Simulation summary

At the DFT-PBEsol level, a neutral thallium vacancy defect (Vac(Tl)) (12-fold site) in Br1 Te2 Tl5 (I4/mcm) (32-atom supercell, referenced to the pure elements) (remark: doubtful: a label or description may not fit the structure that was computed) shows an E_form of 0.8 eV.
At the DFT-r2SCAN level, a neutral hydrogen interstitial defect (Hᵢ) in copper oxide CuO (I4/m) (32-atom cell, O-rich growth conditions) shows an E_form of -0.1 eV.
According to DFT (LDA), a neutral Ga-on-Ir antisite (site 3 of 3) in Ca2Ir4ZnGa3 (P-4m2) (30-atom cell, from the pure elements) (remark: doubtful: it includes the strain energy of another functional's geometry) has an E_form of 0.2 eV.
According to DFT-r2SCAN, a neutral zirconium vacancy defect (Vac(Zr)) in zirconium palladium silicide ZrPdSi (Pnma) (24-atom supercell, referenced to the pure elements) has an E_form of 4.3 eV.
According to DFT-PBEsol, a neutral titanium vacancy defect (Vac(Ti)) in hafnium titanium phosphide HfTiP (P31m) (27-atom supercell, referenced to the pure elements) has an E_form of 1.7 eV.
According to r²SCAN+SOC, a neutral palladium vacancy defect (Vac(Pd)) (site 1 of 2) in CaYPd₆ intermetallic (P-6m2) (24-atom supercell, referenced to the pure elements) has an E_form of 1.1 eV.
According to PET-OMat-S+D3(BJ) (machine-learned potential), a neutral N vacancy (site 7 of 8) in In2GaAl5N8 (Cm) (32-atom cell, from the pure elements) has an E_form of 3.3 eV.
According to DFT-PBEsol, a neutral Zr-on-Pd antisite (8-fold site) in Mg3ZrPd4 (P4/mmm) (32-atom cell, from the pure elements) has an E_form of 2.9 eV.
According to DFT-r2SCAN, a neutral indium vacancy defect (Vac(In)) (site 1 of 2) in copper indium aluminum oxide Cu₄In₃AlO₈ (C2/m) (32-atom supercell, referenced to the pure elements) has an E_form of 5.6 eV.
At the DFT-r2SCAN level, a neutral zirconium vacancy defect (Vac(Zr)) in Zr₆AuSn intermetallic (Pm-3) (32-atom supercell, referenced to the pure elements) shows an E_form of 2.5 eV.
According to DFT-PBEsol, a neutral gold vacancy defect (Vac(Au)) in Ti₂MoAu intermetallic (P4/mmm) (32-atom supercell, referenced to the pure elements) has an E_form of 2.4 eV.
At the DFT-HSE06 level, a neutral indium vacancy defect (Vac(In)) in spinel MgIn₂Se₄ (28-atom supercell, referenced to the pure elements) (remark: doubtful: it includes the strain energy of another functional's geometry) shows an E_form of 5.9 eV.
At the DFT-r2SCAN level, a neutral sodium vacancy defect (Vac(Na)) in a sheet of sodium hafnium iodide Na₂HfI₆ (36-atom supercell, referenced to the pure elements) shows an E_form of 3.9 eV.
According to DFT-HSE06, a neutral Zr-on-Au antisite (site 1 of 2) in Zr3Ti3Au2 (Pmm2) (32-atom cell, from the pure elements) (remark: doubtful: it includes the strain energy of another functional's geometry) has an E_form of 2.8 eV.
At the LAK level, a neutral Al vacancy (site 5 of 5) in GaAl5As5Sb (Pm) (48-atom cell, from the pure elements) (remark: doubtful: it includes the strain energy of another functional's geometry) shows an E_form of 3.8 eV.
At the PET-OMat-S (machine-learned potential) level, neutral tin on the calcium site (Sn(Ca)) (5-fold site) in calcium tin sulfide Ca₂SnS₄ (Ama2) (28-atom supercell, referenced to the pure elements) shows an E_form of 3.5 eV.
According to OFR2, a neutral ruthenium interstitial (Ruᵢ) in calcium ruthenium rhodium silicide Ca₂RuRh₃Si₄ (P-4m2) (30-atom supercell, referenced to the pure elements) (remark: doubtful: it includes the strain energy of another functional's geometry) has an E_form of 1.8 eV.
According to DFT-HSE06, a neutral Mn vacancy in HMnNiO3 (Cmc21) (24-atom cell, from the pure elements) (remark: doubtful: it includes the strain energy of another functional's geometry) has an E_form of 8.0 eV.
At the DFT-r2SCAN level, a neutral palladium vacancy defect (Vac(Pd)) in MnFe₅Pd₂ intermetallic (Pmmm) (32-atom supercell, referenced to the pure elements) shows an E_form of 1.8 eV.
At the PET-OMat-S (machine-learned potential) level, a neutral aluminum vacancy defect (Vac(Al)) (next to 6 Al, 2 Co, 2 Ir and 4 Ni) in IrCoNiAl₃ intermetallic (Amm2) (24-atom supercell, referenced to the pure elements) shows an E_form of 2.4 eV.
At the DFT-HSE06 level, a neutral Sc-on-Cu antisite (site 2 of 2) in ScCu4In3O8 (P2/m) (32-atom cell, from the pure elements) (remark: doubtful: it includes the strain energy of another functional's geometry) shows an E_form of -1.0 eV.
According to SevenNet-0 (machine-learned potential), a neutral lanthanum vacancy defect (Vac(La)) in double perovskite LiLa₂SbO₆ (40-atom supercell, referenced to the pure elements) has an E_form of 12.0 eV.
At the DFT-PBEsol level, neutral cobalt on the nickel site (Co(Ni)) in B2 Co1 N2 Ni1 Y2 (P-4m2) (32-atom supercell, referenced to the pure elements) shows an E_form of -0.1 eV.
According to MS1, a neutral boron interstitial (Bᵢ) in chromium boride CrB₂ (P6₃/mmc) (48-atom cell, Cr-rich growth conditions) (remark: doubtful: it includes the strain energy of another functional's geometry) has an E_form of 2.3 eV.
At the DFT-r2SCAN level, a neutral oxygen vacancy defect (Vac(O)) (site 1 of 4) in potassium bismuth oxide K₃BiO₄ (P-1) (32-atom supercell, referenced to the pure elements) shows an E_form of 1.6 eV.
According to DFT-HSE06, a neutral Mg vacancy (next to 4 Mg and 4 Sc) in Mg2ScZn (F-43m) (32-atom cell, from the pure elements) (remark: doubtful: it includes the strain energy of another functional's geometry) has an E_form of -0.2 eV.
According to DFT-r2SCAN, a neutral carbon vacancy defect (Vac(C)) (site 1 of 6) in aluminum hafnium zirconium carbide Al₄Hf₂ZrC₆ (R3m) (52-atom supercell, referenced to the pure elements) has an E_form of 2.2 eV.
According to DFT-r2SCAN, a neutral Rh interstitial in La6RuIr2Rh (R3) (30-atom cell, from the pure elements) has an E_form of -0.9 eV.
At the r²SCAN+D3(BJ)+SOC level, a neutral phosphorus vacancy defect (Vac(P)) (site 1 of 2) in Al2 Ga3 P3 Sb2 (Cm) (30-atom supercell, referenced to the pure elements) (remark: doubtful: it includes the strain energy of another functional's geometry) shows an E_form of 4.0 eV.
At the DFT-r2SCAN level, a neutral nitrogen interstitial defect (Nᵢ) in molybdenum manganese gallium carbide Mo₃MnGa₂C₂ (P3m1) (32-atom supercell, referenced to the pure elements) shows an E_form of 0.4 eV.
According to HSE06+D3(BJ), a neutral sulfur vacancy defect (Vac(S)) (site 3 of 4) in Pt4 S4 Se3 Te1 (Pm) (24-atom supercell, referenced to the pure elements) (remark: doubtful: it includes the strain energy of another functional's geometry) has an E_form of 2.6 eV.
According to DFT-HSE06, a neutral silicon vacancy defect (Vac(Si)) (site 5 of 6) in ordered Sn₀.₂₅Si₀.₇₅ (P1) (32-atom cell, Si-rich growth conditions) (remark: doubtful: it includes the strain energy of another functional's geometry) has an E_form of 2.9 eV.